Computed values

| Crystal | Space group | System | Theory | Result |
|---|---|---|---|---|
| LiTaNb2N4 | Pbcn | - | r2SCAN | cell volume per atom 10.1 Å3/atom |
| ScOBr | P2_13 | (110) facet | r²SCAN+D4 | IP 7.20 eV |
| Ni4PdPt | P4/mmm | - | r2SCAN | energy of the lowest non-ferromagnetic order relative to the ferromagnetic state 10 meV per magnetic atom |
| Fe7Si3O10(OH)8 | P1 | - | r²SCAN+U+rVV10 | theoretical density 3.49 g cm⁻³; E_hull (compound itself excluded from the hull) -3 meV/atom |